DFT results

amorphous ternary oxide containing gallium and zinc in a mole ratio of 1 to 2, Zn atom (bonded to 4 O; 2.37 Å from the defect) at an O vacancy (charge 0; the missing O was bonded to 1 Ga and 3 Zn; nearest metals Ga at 1.4 Å, Zn at 2.0 Å, Zn at 2.4 Å, Zn at 2.5 Å and Ga at 3.4 Å) by HSE06 on r2SCAN geometries (remark: such values missed their lab check; a learned potential made the glass; includes a lasting rearrangement of the glass) => ⁶⁷Zn C_Q 24.2 MHz
amorphous ternary oxide containing gallium and zinc in a mole ratio of 2 to 1, Zn atom (bonded to 4 O; to 5 O without the defect; 2.11 Å from the defect) at an O vacancy (charge +2; the missing O was bonded to 2 Ga and 1 Zn; nearest metals Ga at 2.1 Å, Zn at 2.1 Å, Ga at 2.5 Å, Zn at 2.8 Å and Ga at 3.1 Å) by r²SCAN (remark: such values missed their lab check; a learned potential made the glass; includes a lasting rearrangement of the glass; the sign means little, as η is near 1) => ⁶⁷Zn C_Q 19.5 MHz, asymmetry ηQ of the quadrupole coupling tensor 0.96